When anti-CdCl2-type caesium oxide (+1.2% biaxial strain in the (0001) plane) is calculated with DFT (r2SCAN), the lowest optical phonon at the zone centre (negative if imaginary) is 51.03 cm⁻¹, the mean electronic relative permittivity is 3.996 and the long-wavelength refractive index (mean over directions) is 1.999.
When SnSi11 (Cm) is calculated with GFN1-xTB (tight binding), the lowest optical phonon at the zone centre (negative if imaginary) is 56.07 cm⁻¹.